DFT results

cubic CuCdBi [F4̄3m] / MS-PBEl / calculated electronic band gap: 0.00 eV
triclinic ordered InGa₀.₅Al₀.₅O₃ [P1], neutral In vacancy defect (4-fold site), 30-site supercell / r²SCAN+D3(BJ) (remark: doubtful: the moment doesn't fit the electron count, so bands are partly filled on this k-mesh) / total spin magnetic moment of the cell: 2.109 μB / maximum local spin moment: 0.697 μB
orthorhombic InAlGaN₃ [Pmn2₁] / LDA (remark: doubtful: it includes the strain energy of another functional's geometry) / energy relative to the composition-weighted average of InGa₂N₃ and InAl₂N₃ in their Pmn21 forms: -9.240 meV/atom
orthorhombic WP₂ (tungsten diphosphide) [Cmc2₁], (100) face, 4.7-Å-thick slab / HSE06 (remark: doubtful: it includes the strain energy of another functional's geometry) / surface energy: 2.70 J m-2
U2O2Te [I4/mmm] / HSE06 / total magnetic moment per atom: 1.20 μ_B/atom
orthorhombic LiPtPd₂ [Cmmm] / PBEsol / θD from the mean sound velocity: 318.9 K
cubic WO₃ (tungsten trioxide) [Pm3̄m], Sn substitutional on W, 1 out of 8 / mBJ / total spin magnetic moment of the cell: 2 μB / maximum local spin moment: 0.189 μB
monoclinic FeTeSe [P2/m], neutral interstitial He, 24-atom simulation cell, with respect to the elemental phases / r²SCAN+rVV10 (remark: doubtful: it includes the strain energy of another functional's geometry) / formation energy E_f: 1.98 eV
tetragonal LaScP [I4/mmm], Mg substitutional on Sc, 1 out of 10 / r2SCAN / D(E) averaged from about 0.4 eV below to about 0.4 eV above EF: 1.029 states/eV per atom
orthorhombic La₂Ir₅B₄ [Fmmm] / r²SCAN+SOC / D(E) averaged from about 0.4 eV below to about 0.4 eV above EF: 0.257 states/eV per atom
damiaoite (PtIn₂), (311) face, 9.6-Å-thick slab / r2SCAN / calculated electronic band gap: 0.00 eV
tetragonal lead titanate, Sc substitutional on Pb, 1 out of 8 / HSE06 / energy of substitution: -3.89 eV